Calculated properties

| formula | space group | system | functional | remark | result | observed |
|---|---|---|---|---|---|---|
| CoAlGe | P4/nmm | (100) surface, 7.8 Å film | LDA | - | electronic DOS in a window of about ±0.2 eV centered on the Fermi energy 0.665 states/eV per atom; maximum local spin moment 0.000 μB | - |
| SrPdMnGe2 | I-4m2, tetragonal | - | PBEsol | - | electronic DOS in a window of about ±0.2 eV centered on the Fermi energy 0.513 states/eV per atom; spin polarization P close to the Fermi level 18.73 %; Voigt–Reuss–Hill shear modulus 41.83 GPa; Hill Young's modulus EH 106.7 GPa; C11 141.4 GPa; C12 33.20 GPa | - |
| MgLa2 | P4/mmm | (110) surface, 10.6 Å film | r2SCAN+SOC | - | electronic DOS in a window of about ±0.2 eV centered on the Fermi energy 1.298 states/eV per atom | - |
| Ir3InAl2 | P4/mmm | - | PBEsol | - | electronic DOS in a window of about ±0.2 eV centered on the Fermi energy 0.288 states/eV per atom; Voigt–Reuss–Hill shear modulus 96.82 GPa; Hill Young's modulus EH 254.0 GPa; C11 378.9 GPa; C12 123.4 GPa; C13 179.6 GPa | - |
| LaY4Al5(110) surface | P4/mmm, tetragonal | 10.2 Å film | HSE06 | - | electronic DOS in a window of about ±0.2 eV centered on the Fermi energy 0.352 states/eV per atom | - |
| Mg6Ga2N(111) surface | Fm-3m, cubic | 9.9 Å film | r2SCAN | - | electronic DOS in a window of about ±0.2 eV centered on the Fermi energy 0.459 states/eV per atom | - |
| SrPdNiGa5(010) surface | Imm2, orthorhombic | 17.8 Å film | PBEsol | - | electronic DOS in a window of about ±0.2 eV centered on the Fermi energy 0.413 states/eV per atom | - |
| CaAuAgIn(110) surface | F-43m, cubic | 9.8 Å film | HSE06 | doubtful | electronic DOS in a window of about ±0.2 eV centered on the Fermi energy 0.440 states/eV per atom | - |
| IrCo | - | (010)-oriented film, about 8 Å thick ({0001} on the underlying hexagonal axes), with Pt for the outermost Co | PBEsol | - | electronic DOS in a window of about ±0.2 eV centered on the Fermi energy 1.262 states/eV per atom; spin polarization P close to the Fermi level -1.98 %; maximum local spin moment 1.319 μB | - |
| Mg4YCu2(10-11) surface | R-3m, rhombohedral | 4.1 Å film | r2SCAN+SOC | - | electronic DOS in a window of about ±0.2 eV centered on the Fermi energy 0.635 states/eV per atom | - |
| rutile MoO2 | - | - | PBEsol | - | electronic DOS in a window of about ±0.2 eV centered on the Fermi energy 0.539 states/eV per atom; spin polarization P close to the Fermi level 36.53 %; maximum local spin moment 1.200 μB | - |
| CaNiO3 | R-3c | (11-20) surface, 8.0 Å film | PBEsol | - | electronic DOS in a window of about ±0.2 eV centered on the Fermi energy 0.833 states/eV per atom | - |
| Ta3W5(110) surface | P4/mmm, tetragonal | 4.5 Å film | HISS | - | electronic DOS in a window of about ±0.2 eV centered on the Fermi energy 1.074 states/eV per atom | - |
| MgCu5 | - | (110)-oriented film, about 10 Å thick ({311} on the underlying cubic axes), with Ag for the outermost Cu | HSE06 | - | electronic DOS in a window of about ±0.2 eV centered on the Fermi energy 0.265 states/eV per atom | - |
| Nb8Mn | I4/mmm | (100) surface, 14.5 Å film | HSE06 | - | electronic DOS in a window of about ±0.2 eV centered on the Fermi energy 0.788 states/eV per atom | - |
| Mg3Hf2(11-20) surface | R-3m, rhombohedral | 6.3 Å film | PBEsol | - | electronic DOS in a window of about ±0.2 eV centered on the Fermi energy 0.752 states/eV per atom | - |
| Y2Sb(100) surface | P4/nmm, tetragonal | 4.4 Å film | PBEsol | doubtful | electronic DOS in a window of about ±0.2 eV centered on the Fermi energy 1.554 states/eV per atom | - |
| Co | P6/mmm, hexagonal | - | LDA | - | electronic DOS in a window of about ±0.2 eV centered on the Fermi energy 0.822 states/eV per atom; mean magnitude of the group velocity on the Fermi surface 3.191 10⁵ m/s; spin polarization P close to the Fermi level -39.95 %; maximum local spin moment 1.615 μB; magnetocrystalline anisotropy energy (positive for an easy axis) -0.166 meV per atom; K_MCA (> 0 for an easy axis) -2.611 MJ/m³ | Co (hcp, P63/mmc): magnetic anisotropy constant 0.45 MJ/m³; Co (phase not stated): ordered moment 1.71 μB (for Co, net of 3d and 4s parts, neutron diffraction) |
| Ni6Cu3Sn2Sb(10-10) surface | P-3m1, trigonal | 7.2 Å film | r2SCAN | doubtful | electronic DOS in a window of about ±0.2 eV centered on the Fermi energy 0.683 states/eV per atom | - |
| Mo3Pd2N(001) surface | P4132, cubic | 6.8 Å film | r2SCAN | - | electronic DOS in a window of about ±0.2 eV centered on the Fermi energy 0.699 states/eV per atom | - |
| BaAg4Sb2(100) surface | P42/mnm, tetragonal | 12.7 Å film | PBEsol | - | electronic DOS in a window of about ±0.2 eV centered on the Fermi energy 0.284 states/eV per atom | - |
| TiPd2Sn | - | (110) film, about 9 Å thick, with Ni for the outermost Pd | MVS | - | electronic DOS in a window of about ±0.2 eV centered on the Fermi energy 0.849 states/eV per atom | - |
| SrZnGa2Sn | Imm2 | (100) surface, 8.9 Å film | r2SCAN+SOC | doubtful | electronic DOS in a window of about ±0.2 eV centered on the Fermi energy 0.338 states/eV per atom | - |
| Ta2MoCrN4(11-20) surface | P-6m2, hexagonal | 7.1 Å film | PBEsol | - | electronic DOS in a window of about ±0.2 eV centered on the Fermi energy 0.641 states/eV per atom | - |